First-principles data

At the HSE06 level, Hf_Nb (14-fold site) in Ti2Nb5Mo in I4/mmm (1 out of 20) shows a density of states within about 0.4 eV of the Fermi level of 1.109 states/eV per atom. According to PET-OMat-S (machine-learned potential), MgCu2Zn6 in C2/m has an energy of formation of 0.0 eV per atom. At the PBEsol level, the (110) surface of Au5Zn4Ge in P4/mmm (4.5 Å film) shows a surface energy of 0.7 J/m². According to r²SCAN+rVV10, NiVO4(001) in C2/m (6.0 Å thick film) (remark: doubtful: it includes the strain energy of another functional's geometry) has a surface energy of 0.6 J/m². According to MS-PBEl, a (010) film of Pt5In (about 8 Å thick ({110} on the underlying cubic axes), with Au for the outermost Pt) has a density of states within about 0.2 eV of the Fermi level of 0.655 states/eV per atom. According to PBEsol, Sr2Au6Ga3 in R-3c has a density of states within about 0.4 eV of the Fermi level of 0.341 states/eV per atom. According to r²SCAN, neutral V_Co (site 1 of 4) in Ta2NbWCo8 in P3m1 (supercell size: 36 atoms) has a density of states within about 0.4 eV of the Fermi level of 1.157 states/eV per atom, a spin polarisation near the Fermi level of -22.40 %, a net spin moment of the cell of 37.49 μB and a largest spin moment on one atom of 1.802 μB. According to r²SCAN+D3(BJ), AuSb4Te7 in P-3m1 has a density of states within about 0.4 eV of the Fermi level of 0.307 states/eV per atom. According to PBEsol, Hf_Mn (next to 3 Al and 9 Mn) in rhombohedral Mn5Al8 (1 out of 10) has a density of states within about 0.4 eV of the Fermi level of 0.620 states/eV per atom, a spin polarisation near the Fermi level of -31.32 %, a net spin moment of the cell of 15.35 μB and a largest spin moment on one atom of 2.272 μB. According to r²SCAN, Cr3Sn in Pm-3n has a lattice constant a of 4.757 Å, a density of 8.477 g/cm³, a mean distance to the nearest neighbour of 2.448 Å and a mean distance from Sn to its 12 nearest neighbours of 2.659 Å. In experiments on MgTiO3 (R-3), the band gap is 3.7 eV (298 K). According to HSE06, MgTiO3 in P-1 has a calculated smallest direct gap of 5.396 eV. At the r²SCAN level, neutral V_Zn (site 1 of 2) in Zn3GaAl12 in P4/mmm (supercell size: 32 atoms) shows a density of states within about 0.4 eV of the Fermi level of 0.370 states/eV per atom.